Within RPBE on rescaled PBEsol geometries, the step edge parallel to [011] between (100) terraces of cubic Pt in Fm3̄m (no reconstruction, monolayer-high, from the (7 1̄ 1) vicinal surface with 9.7 Å wide terraces) (remark: the same calculation in r2SCAN+rVV10 missed its lab check; not converged with the slab's thickness or the k-mesh; the unreconstructed terrace may be unstable against steps) is found to have a step energy per repeat unit along the edge of -15 meV and a step formation energy β per unit length of -5.2 meV/Å.
The non-close-packed step running along [112̄] on the (111) surface of CoSi₂ (CaF2-type, no reconstruction, vicinal (597) with 13.2 Å wide terraces ending in a complete Si-Co-Si trilayer, step one trilayer high, 2nd-lowest-energy edge (PBEsol, mid-range μ), stoichiometric, minimum edge CN = 5 on Si) was studied in DFT (PBEsol) (remark: the same calculation in r2SCAN+rVV10 missed its lab check), where its step energy per repeat unit along the edge equals 1821 meV and its step formation energy β per unit length equals 279.8 meV/Å.
Within RPBE on rescaled PBEsol geometries, an open-type step running in the [112̄] direction on the (111) facet with nitrogen termination of cubic TiN in Fm3̄m (unreconstructed single-layer step, from vicinal (243) with terrace width 8.9 Å, most stable edge termination in PBEsol at midpoint chemical potentials, its lowest-coordinated atom being 3-fold coordinated N, deficient by 1 N per period relative to the bulk and terraces) (remark: the same calculation in r2SCAN+rVV10 missed its lab check; a single point with large forces left, so relaxing it would change the energy; the unreconstructed terrace may be unstable against steps) is found to have a step-edge formation energy per repeat (Δμ at the centre of the window between the elemental limits) of -1530 meV, an E_step per unit length (μ midway between the pure-element limits) of -291.8 meV/Å, a formation energy per step period at the chemical potential of elemental titanium of -3064 meV and a formation energy per step period at the chemical potential of elemental nitrogen of 5 meV.
The step edge parallel to [11̄1] between (110) terraces of WSi₂ (C11b structure, unreconstructed single-layer step on the vicinal (4 3 1̄) surface, 13.7 Å terraces, third-lowest-energy edge termination (PBEsol, midway chemical potentials), least-coordinated atom W with 5 neighbours, 1 Si atom per period short of bulk plus terraces) was studied in DFT (PBEsol) (remark: the same calculation in r2SCAN+rVV10 missed its lab check), where its step-edge formation energy per repeat (Δμ at the centre of the window between the elemental limits) equals 1938 meV, its E_step per unit length (μ midway between the pure-element limits) equals 429.0 meV/Å, its formation energy per step period at the chemical potential of elemental tungsten equals 1603 meV and its formation energy per step period at the chemical potential of elemental silicon equals 2274 meV.
The step along the [01̄1] direction, of the type produced by an offcut toward (100), on the (211)-oriented surface of cubic W in Im3̄m (no reconstruction, monolayer-high, from the (12 5 5) vicinal surface with 15.5 Å wide terraces) was studied in r²SCAN+rVV10 on rescaled PBEsol geometries (remark: this method missed its lab check; run without spin, though a magnetic state lies lower; depends on the convention for the terraces' area, here their perpendicular projection), where its step energy per repeat unit along the edge equals 739 meV and its step formation energy β per unit length equals 164.9 meV/Å.
The open step along [11-2] on the (111) surface of NiSi2 (fluorite structure, unreconstructed, terrace ending in a whole Si-Ni-Si layer, one layer high, from the vicinal (375) surface with terraces 9.5 Å wide, second lowest-energy edge termination in PBEsol at midway chemical potentials, whose least coordinated atom is Si with 5 neighbours, stoichiometric) was studied in RPBE on rescaled PBEsol geometries (remark: the same calculation in r2SCAN+rVV10 missed its lab check), where its step energy per repeat unit along the edge equals 916 meV and its step formation energy β per unit length equals 136.5 meV/Å.